DFT results

Crystal  System  Functional  Remark  Base-10 logarithm of the per-site rate (s⁻¹, per free site) of barrier crossing from the gas at 1 Torr and 400 °C  Base-10 logarithm of the per-site rate (s⁻¹, per free site) of barrier crossing from the gas at 1 Torr and 600 °C  Base-10 logarithm of the per-site rate (s⁻¹, per free site) of barrier crossing from the gas at 1 Torr and 800 °C  Base-10 logarithm of the per-site rate (s⁻¹, per free site) of barrier crossing from the gas at 1 Torr and 1000 °C
Si(110) surface with its remaining dangling bonds terminated by H  reaction SiH2Cl2(g) → SiHCl2* + H* (dissociative adsorption) at two bonded surface atoms (bare Ge and bare Ge), 1.25 nm² cell  transition-state theory on RPBE//r2SCAN+rVV10  r2SCAN+rVV10 missed its lab check on barriers  -7.2  -5.2  -4.0  -3.1